{"formula": "H-terminated Si(001)-(2×1) except at the reaction site", "case": "reaction GeH3C4H9(g) → GeH2C4H9* + H* (dissociative adsorption) at neighbouring atoms of two dimers in one row (bare Si and bare Si), 2.36 nm² simulation cell", "xc": "r²SCAN+rVV10", "remark": "not checked against measurements", "precursor-state adsorption energy before reaction (negative = bound) [eV]": -0.53, "overall reaction energy, from the separated reactants to the product [eV]": -2.79}
{"formula": "unsupported (111) nanosheet comprising 6 cationic layers of orthorhombic Pca21-Hf0.5Zr0.5O2", "case": "polar axis c, Hf and Zr in alternate planes, with 1 × (OH⁻ added on the positive face and H⁺ added on the negative face), doped with 1 Sr for Hf and 1 O vacancy per 45 Å² cell, dopants in the outermost cation layer at the polarization's positive face", "xc": "one-shot HSE06 on r²SCAN+rVV10 orbitals and geometries", "remark": "not checked against measurements; includes a lasting rearrangement of the host", "solution energy with chemical potentials set by B1 SrO and m-HfO2 [eV per Sr]": -1.910}
{"formula": "InP", "sg": "F-43m", "case": "In vacancy at the In core of the 30° Shockley partial, Burgers vector 1/6⟨112⟩, line along ⟨110⟩, glide plane (111), core structure: glide set, with its core atoms paired along the line, one defect per 16.7 Å of line", "xc": "HSE06 on r²SCAN geometries", "remark": "the same calculation in r2SCAN missed its lab check in Si; the core shifts or is rebuilt, so it depends on the defects' spacing; includes the potential of a charged line, which depends on the cell; a neighbour fills the vacancy at the core or in the bulk", "defect–dislocation interaction energy, attraction counted as positive, Fermi energy 0.83 eV above the valence band edge [eV]": 1.92, "defect–dislocation interaction energy, attraction counted as positive, Fermi energy 1.33 eV above the valence band edge [eV]": 1.47}
{"formula": "W on Ga's site with added H near the interface of amorphous Al2O3 on β-Ga2O3(-201)", "case": "0.3 Å into the β-Ga2O3 from interface 1", "xc": "HISS", "remark": "one site in one model; one charge is only metastable; includes a wider rearrangement of the stack; not checked against measurements", "(0/-1) trap energy level above the β-Ga2O3 valence band (ET − EV) [eV]": 6.34}
{"formula": "B diffusion into the Rh(100) surface", "case": "from the most stable adsorbed state of B to its most stable absorbed state at depth ≤ 2.15 Å, at 1.7 atoms/nm²", "xc": "rev-vdW-DF2 + harmonic transition-state theory", "remark": "not checked against measurements", "log₁₀[k(200 °C)/s⁻¹]": -0.7, "log₁₀[k(300 °C)/s⁻¹]": 1.7, "log₁₀[k(400 °C)/s⁻¹]": 3.4}
{"formula": "wurtzite-structure AlN with 33.3% of its cation sites occupied by Y", "case": "ε = -1% (biaxial), (0001) film, Al32Y16N48 SQS supercell, collective wurtzite-to-wurtzite inversion via the layered-hexagonal geometry", "xc": "r²SCAN+rVV10", "remark": "not checked against measurements", "ferroelectric switching barrier [meV per formula unit]": 387.5, "energy of the switched state relative to the initial state, with the dopant sites unchanged [meV per formula unit]": 1.8}
{"formula": "Zr2Si", "sg": "#140", "case": "randomly distributed Zr vacancies, 9% Zr-site defects, equivalent to 6.2 in every 100 lattice sites, spins initialized ferromagnetically", "xc": "DFT-PBEsol", "remark": "from only one cell; not fully relaxed; relaxed without spin", "typical dNN(Si–Si) [angstrom]": 2.61, "typical dNN(Si→Zr) [angstrom]": 2.75, "typical dNN(Zr–Zr) [angstrom]": 2.93}
{"formula": "reaction Zr(cyclo[C(CH2)CHCHCHCH])(MeCp)* → Zr(MeCp)* + cyclo[C(CH2)CHCHCHCH]* on Si-terminated ZrSi2(021) (axes c < a < b)", "xc": "rev-vdW-DF2", "remark": "this method puts whole depositions too far uphill", "reaction energy with each species adsorbed separately [eV]": -0.43}
{"formula": "Nb", "sg": "Im-3m", "case": "randomly placed interstitial F atoms, 6.0 per 100 lattice sites", "xc": "DFT-PBEsol", "crystallographic density Dx [g cm⁻³]": 8.49, "volumetric strain with respect to the ideal crystal with an equal number of sites (error bar of at least 0.5 percentage points) [%]": 3.7}
{"formula": "surface obtained by adding 21.5 H atoms per nm² to bare Mo(110)", "case": "recoil ejection of MoH from the surface, outward-normal kick to the whole MoH group incl. shared ligands, 10 Mo-Mo, 3 Mo-H and 1 H-Mo bonds to the surface, Mo 1.17 Å below the highest atom, 0.84 nm² cell, 0 K, single trajectory at 10.29 eV recoil, departing fragment = kicked atoms plus ligands still attached, minus any that broke away", "xc": "r²SCAN molecular dynamics", "maximum restoring force on the departing fragment [eV/Å]": 3.72, "height gained by the departing fragment at the maximum pull-back force [angstrom]": 0.40}
{"formula": "low quartz (SiO2)", "case": "vacancy–Ge complex (V_O–Ge_Si), M_tot = 1 μ_B at q = +1, M_tot = 0 μ_B at q = 0, metastable state at q = 0", "xc": "HSE06 + one-dimensional multiphonon theory", "remark": "one charge is never the lowest (negative U); other routes probably dominate; such values missed their lab check badly, and real capture can be far faster", "direct multiphonon electron capture cross-section at 300 K, charge state +1 [cm²]": 5.4e-23, "direct multiphonon electron capture cross-section at 150 K, charge state +1 [cm²]": 3.5e-24, "direct multiphonon electron capture cross-section at 450 K, charge state +1 [cm²]": 9.9e-22, "electron trapping coefficient at 300 K via direct multiphonon emission, trap charge state +1 prior to capture [cm³/s]": 9e-16, "thermal activation energy of σn near 300 K, electron capture at q = +1 [eV]": 0.16}
{"formula": "gas-phase reaction Cu[MeC(NMe)2] + O → Cu(CH3NC(CH2)NCH3) + OH", "case": "Me-amd: N,N'-dimethylacetamidinate", "xc": "ωB97X-D3(BJ)", "ΔS of reaction at 1 bar and 298 K [J/(mol K)]": 17.3, "zero-point vibrational energy contribution to the heat of reaction [kJ mol⁻¹]": -14.1}